Calculations on Y8Si3Te4Se (space group R-3m) with r²SCAN+rVV10 yield a ħω_p (intraband, unscreened) of 3.27 eV, a minimum Drude plasma frequency over polarization directions of 2.91 eV, a lowest plasmon energy ħω_pl of 0.91 eV, a spectral width of the transmission window above the plasmon of 0.00 eV, an absorptance averaged over the solar spectrum in the opaque limit of 62 % and a visible transmittance T_vis at a film thickness of 10 nm of 43 %.
Calculations on Ti2PtCu2AuZn2 (space group P-4m2) with r2SCAN yield a ħω_p (intraband, unscreened) of 3.65 eV, a lowest plasmon energy ħω_pl of 13.77 eV, an absorptance averaged over the solar spectrum in the opaque limit of 46 %, a visible transmittance T_vis at a film thickness of 10 nm of 29 %, a width of the hyperbolic frequency range of 0.00 eV and an average interband ε₂ between 800 and 2500 nm of 30.
Calculations on Ca5MgNi4 (space group C2/m) with r2SCAN yield a ħω_p (intraband, unscreened) of 2.95 eV, a minimum Drude plasma frequency over polarization directions of 2.59 eV, a lowest plasmon energy ħω_pl of 9.97 eV, a −ε′/ε″ (633 nm) of 0.38, an absorptance averaged over the solar spectrum in the opaque limit of 41 % and a visible transmittance T_vis at a film thickness of 10 nm of 38 %.
With r2SCAN, we obtain for KPtSn3 (space group I4mm) a ħω_p (intraband, unscreened) of 4.21 eV, a minimum Drude plasma frequency over polarization directions of 3.99 eV, a lowest plasmon energy ħω_pl of 12.12 eV, a −ε′/ε″ (633 nm) of 0.45, an absorptance averaged over the solar spectrum in the opaque limit of 39 % and a visible transmittance T_vis at a film thickness of 10 nm of 35 %.
With r2SCAN, we obtain for Mg3Ag4Sn2 (space group C2/m) a ħω_p (intraband, unscreened) of 5.03 eV, a minimum Drude plasma frequency over polarization directions of 4.68 eV, a lowest plasmon energy ħω_pl of 10.91 eV, a −ε′/ε″ (633 nm) of 0.26, an absorptance averaged over the solar spectrum in the opaque limit of 35 % and a visible transmittance T_vis at a film thickness of 10 nm of 18 %.
With r2SCAN, we obtain for Ti4SnC2As (space group P-6m2) a ħω_p (intraband, unscreened) of 3.14 eV, a minimum Drude plasma frequency over polarization directions of 1.55 eV, a lowest plasmon energy ħω_pl of 19.71 eV, an absorptance averaged over the solar spectrum in the opaque limit of 47 %, a visible transmittance T_vis at a film thickness of 10 nm of 28 % and a width of the hyperbolic frequency range of 0.00 eV.
With r2SCAN, we obtain for NiRh4Zn2Ge (space group P4/mmm) a ħω_p (intraband, unscreened) of 4.08 eV, a minimum Drude plasma frequency over polarization directions of 3.98 eV, a lowest plasmon energy ħω_pl of 19.32 eV, a −ε′/ε″ (633 nm) of 0.01, an absorptance averaged over the solar spectrum in the opaque limit of 41 % and a visible transmittance T_vis at a film thickness of 10 nm of 19 %.
Calculations on La2Mg2Al15 (space group R-3m) with r2SCAN yield a ħω_p (intraband, unscreened) of 4.96 eV, a minimum Drude plasma frequency over polarization directions of 4.49 eV, a lowest plasmon energy ħω_pl of 13.91 eV, a −ε′/ε″ (633 nm) of 0.90, an absorptance averaged over the solar spectrum in the opaque limit of 21 % and a visible transmittance T_vis at a film thickness of 10 nm of 12 %.
Calculations on YZr2Sn (space group Cmcm) with r2SCAN yield a ħω_p (intraband, unscreened) of 1.90 eV, a minimum Drude plasma frequency over polarization directions of 0.95 eV, a lowest plasmon energy ħω_pl of 14.60 eV, an absorptance averaged over the solar spectrum in the opaque limit of 46 %, a visible transmittance T_vis at a film thickness of 10 nm of 23 % and a width of the hyperbolic frequency range of 0.00 eV.
With r2SCAN, we obtain for Y2MgIn9 (space group P4/mmm) a ħω_p (intraband, unscreened) of 5.92 eV, a minimum Drude plasma frequency over polarization directions of 5.77 eV, a lowest plasmon energy ħω_pl of 11.92 eV, a −ε′/ε″ (633 nm) of 1.1, an absorptance averaged over the solar spectrum in the opaque limit of 22 % and a visible transmittance T_vis at a film thickness of 10 nm of 16 %.
With r2SCAN, we obtain for LaPt4Zn (space group F-43m) a ħω_p (intraband, unscreened) of 3.96 eV, a lowest plasmon energy ħω_pl of 10.81 eV, an absorptance averaged over the solar spectrum in the opaque limit of 43 %, a visible transmittance T_vis at a film thickness of 10 nm of 19 % and an average interband ε₂ between 800 and 2500 nm of 35.
Calculations on Sc2Pt3Ge2 (space group Pbam) with r2SCAN yield a ħω_p (intraband, unscreened) of 2.24 eV, a minimum Drude plasma frequency over polarization directions of 1.55 eV, a lowest plasmon energy ħω_pl of 17.17 eV, an absorptance averaged over the solar spectrum in the opaque limit of 50 %, a visible transmittance T_vis at a film thickness of 10 nm of 21 % and a width of the hyperbolic frequency range of 0.00 eV.
With r²SCAN+rVV10, we obtain for Ba4PAt3 (space group Cmmm) a ħω_p (intraband, unscreened) of 2.50 eV, a minimum Drude plasma frequency over polarization directions of 2.34 eV, a lowest plasmon energy ħω_pl of 1.54 eV, a spectral width of the transmission window above the plasmon of 0.00 eV, an absorptance averaged over the solar spectrum in the opaque limit of 69 % and a visible transmittance T_vis at a film thickness of 10 nm of 81 %.
With r2SCAN, we obtain for Ba2Ni4Ga3Ge (space group P-4m2) a ħω_p (intraband, unscreened) of 4.17 eV, a minimum Drude plasma frequency over polarization directions of 2.49 eV, a lowest plasmon energy ħω_pl of 11.60 eV, a −ε′/ε″ (633 nm) of 0.59, an absorptance averaged over the solar spectrum in the opaque limit of 39 % and a visible transmittance T_vis at a film thickness of 10 nm of 38 %.
Calculations on La5Zn2In5 (space group C2/m) with r2SCAN yield a ħω_p (intraband, unscreened) of 2.15 eV, a minimum Drude plasma frequency over polarization directions of 1.63 eV, a lowest plasmon energy ħω_pl of 11.74 eV, a −ε′/ε″ (633 nm) of 0.10, an absorptance averaged over the solar spectrum in the opaque limit of 41 % and a visible transmittance T_vis at a film thickness of 10 nm of 20 %.
With r2SCAN, we obtain for CaAc2Si2 (space group P4/mbm) a ħω_p (intraband, unscreened) of 2.10 eV, a minimum Drude plasma frequency over polarization directions of 2.02 eV, a lowest plasmon energy ħω_pl of 12.11 eV, an absorptance averaged over the solar spectrum in the opaque limit of 52 %, a visible transmittance T_vis at a film thickness of 10 nm of 26 % and a width of the hyperbolic frequency range of 0.00 eV.